MnCu4In(0001) in P63mc (terminated by Mn over Cu and, on the other side, terminated by 3 Cu over In) was studied in r2SCAN meta-GGA, where its averaged surface energy E_surf equals 1.51 J/m2 and its directionally averaged mean tensile surface stress f equals 0.6 N/m.
Within r2SCAN meta-GGA, Ca6Ag16N(211) in Im-3m (terminated by a half-occupied layer of Ag over Ca2Ag2 and, on the other side, terminated by a half-occupied layer of Ag over Ag) is found to have an averaged surface energy E_surf of 0.90 J/m2 and a directionally averaged mean tensile surface stress f of 0.6 N/m.
Within r²SCAN+rVV10, the (110) surface of AgCuIn2Se4 in I-4 (ending in Se over AgIn and, on the other side, ending in CuInSe2 over Se) is found to have an averaged surface energy E_surf of 0.50 J/m2 and a directionally averaged mean tensile surface stress f of 0.5 N/m.
Within r2SCAN meta-GGA, the (011) surface of CaLaPtCu in Amm2 (ending in Ca over Pt and, on the other side, ending in La over Cu) is found to have an averaged surface energy E_surf of 1.00 J/m2 and a directionally averaged mean tensile surface stress f of 1.3 N/m.
Within r2SCAN meta-GGA, LaFe4Al8(101) in I4/mmm (terminated by Al over Fe2Al2 and, on the other side, terminated by Al over LaFe2Al2) is found to have an averaged surface energy E_surf of 1.66 J/m2 and a directionally averaged mean tensile surface stress f of 0.8 N/m.
Within r2SCAN meta-GGA, La3Ru4Sn13(100) in Pm-3n (terminated by a half-occupied layer of Sn over 2 Sn and LaRu4 and, on the other side, terminated by a half-occupied layer of Sn over La2Sn5) is found to have an averaged surface energy E_surf of 1.02 J/m2 and a directionally averaged mean tensile surface stress f of 1.7 N/m.
Within r²SCAN+U+rVV10, CoCl2·H2O(010) in Pna21 (terminated by Cl over Cl and Co and, on the other side, terminated by H over O) is found to have an averaged surface energy E_surf of 0.44 J/m2, an occupied surface-state level above the bulk VBM of 0.61 eV, an offset of the empty surface band minimum below the bulk CBM of 0.23 eV and a directionally averaged mean tensile surface stress f of 0.2 N/m.
The (0001) surface of Sc4IrCu2Al in R-3m (ending in Cu over Sc and, on the other side, ending in Sc over Ir) was studied in r2SCAN meta-GGA, where its averaged surface energy E_surf equals 1.47 J/m2 and its directionally averaged mean tensile surface stress f equals 1.3 N/m.
Within r2SCAN meta-GGA, A15 triniobium aluminide(111) in Pm-3n (terminated by 3 Nb over Al and, on the other side, terminated by Al over 3 Nb) is found to have an averaged surface energy E_surf of 2.18 J/m2 and a directionally averaged mean tensile surface stress f of 1.5 N/m.
Ta3PdCu(001) in I4mm (terminated by Cu over Ta and, on the other side, terminated by Pd over Ta) was studied in r2SCAN meta-GGA, where its averaged surface energy E_surf equals 2.14 J/m2 and its directionally averaged mean tensile surface stress f equals 2.2 N/m.
Within r²SCAN+rVV10, MgCdGe2As4(001) in I-4 (terminated by a half-occupied layer of CdGe over 2 As) is found to have an averaged surface energy E_surf of 0.95 J/m2, an occupied surface-state level above the bulk VBM of 0.13 eV, an offset of the empty surface band minimum below the bulk CBM of 0.27 eV and a directionally averaged mean tensile surface stress f of 0.7 N/m.
Y5Zr3N8(01-12) in R-3m (terminated by Y2Zr2N4 over Y3ZrN4 and, on the other side, terminated by Y3ZrN4 over Y2Zr2N4) was studied in r2SCAN meta-GGA, where its averaged surface energy E_surf equals 1.32 J/m2 and its directionally averaged mean tensile surface stress f equals 2.7 N/m.